Simulation summary

Task: estimate the DFT (PBEsol) result for MnPt4 [#87] (remark: not the ground state).
Answer: bulk modulus 240 GPa

Q: What does PET-OMat-S (machine-learned potential) give for Hf4Nb4ZnIn [#65]?
A: The volume is 19.8 Å³/atom.

Q: What does DFT (r2SCAN) give for LuSc3Hf2C4 [#5]?
A: The energy of formation is -0.73 eV/atom.

Q: What does PET-OMat-S (machine-learned potential) give for TaTiNbAu [#99]?
A: The shear modulus (Hill average) is 49.00 GPa, the Young's modulus (Hill average) is 133.0 GPa, the elastic constant C11 is 203.3 GPa, the elastic constant C12 is 140.8 GPa, the elastic constant C13 is 126.1 GPa and the elastic constant C33 is 204.0 GPa.

Task: estimate the WC result for V2Cu3Pd3 [#21] (remark: not the ground state; doubtful: it includes the strain energy of another functional's geometry).
Answer: energy of mixing from VPd3 and VCu3 in the I4/mmm structure -37.35 meV/atom

Task: estimate the DFT (PBEsol) result for Ca2GeS3 [#164].
Answer: mean electronic relative permittivity 7.681 and long-wavelength refractive index (mean over directions) 2.772

Q: What does DFT (r2SCAN) give for SrAgSeCl [#129]?
A: The volume is 24.4 Å³/atom.

Task: estimate the DFT (PBEsol) result for LiAgB2O4 [I-4].
Answer: bulk modulus 183 GPa

Task: estimate the SevenNet-l3i5 (machine-learned potential) result for Mg3Pd6Ag2Au [#12] (biaxial ε∥ = +0.8%, (001) plane).
Answer: energy relative to the unstrained cell 1.364 meV/atom and mean in-plane stress, positive in tension 1.645 GPa

Task: estimate the hybrid DFT (HSE06) result for Ba2ZnO2BrCl [#8].
Answer: energy of formation -2.35 eV/atom

Task: estimate the DFT (LDA) result for Sn2GaSbS5 [R3m].
Answer: density of states within about 0.2 eV of the Fermi level 0.298 states/eV per atom

Task: estimate the r²SCAN+D3(BJ)-ATM result for Sc4O4I3Br [#8].
Answer: hole mass (harmonic mean over directions) 0.698 m_e

Q: What does DFT (r2SCAN) give for Mn5Ni [#189] (remark: doubtful: a missing or small moment may come from starting with too little spin, or none)?
A: The energy of formation is 0.40 eV/atom.

Q: What does DFT (LDA) give for V5Zn [#65]?
A: The density of states within about 0.4 eV of the Fermi level is 1.134 states/eV per atom.

Q: What does PET-MAD-S 1.6 (machine-learned potential) give for ordered Mg0.5Zn0.5O [#12] (at p = 5 GPa)?
A: The mean lattice thermal conductivity at 300 K is 11.18 W/(m K) and the mean lattice thermal conductivity at 300 K with a single isotope of each element is 11.42 W/(m K).

Task: estimate the DFT (r2SCAN) result for ScTiNO2 [#24] (remark: without LO-TO splitting).
Answer: top optical phonon 878 cm-1

Q: What does DFT (PBEsol) give for Sr4Sn2Si3Ge [#8]?
A: The bulk modulus is 47 GPa.

Q: What does DFT (PBEsol) give for BaCaBi2O4I2 [#38] (biaxial ε∥ = +2%, (001) plane)?
A: The energy relative to the unstrained cell is 6.044 meV/atom and the mean in-plane stress, positive in tension is 2.090 GPa.

Q: What does DFT (PBEsol) give for ZrTiFeAl3 [#160]?
A: The net moment is 0.24 μB/atom.

Q: What does DFT (PBEsol) give for Ge3SeTe2 [#71]?
A: The lowest optical phonon at the zone centre (negative if imaginary) is -98.17 cm⁻¹.

Task: estimate the DFT (r2SCAN) result for Cs2NiF5 [#123] (under uniaxial strain of -2.4% in the [001] direction).
Answer: highest zone-centre vibration of the computed cell 574.3 cm⁻¹, largest spin moment on one atom 0.829 μB, energy relative to the unstrained cell 2.548 meV/atom and uniaxial stress, positive in tension -1.669 GPa

Q: What does hybrid DFT (HSE06) give for MgScCu4 [F-43m] (+2% uniaxial strain along [111]) (remark: without LO-TO splitting)?
A: The top optical phonon is 277 cm-1.

Task: estimate the r²SCAN+D3(BJ)-ATM result for bismuth orthotantalate [#88] (remark: without LO-TO splitting).
Answer: top optical phonon 810 cm-1

Q: What does r²SCAN+D3(BJ) give for CuH4WNS4 [#82]?
A: The density is 3.816 g/cm³, the mean distance to the nearest neighbour is 1.680 Å, the lattice constant a is 7.960 Å, the lattice constant c is 5.406 Å and the mean distance from the Cu site to its 4 nearest neighbours is 2.296 Å.